Ta2V2C3 (C2/m) by DFT-r2SCAN -> compression modulus 249 GPa
titanium tungsten molybdenum nitride (Ti30WMo6N39) (P-31m) by DFT-r2SCAN -> compression modulus 289 GPa
SeO2 (P212121) by r²SCAN+rVV10 -> compression modulus 25 GPa
Sc8Ag4Ga3Sn (Pm-3m) by DFT-r2SCAN -> compression modulus 88 GPa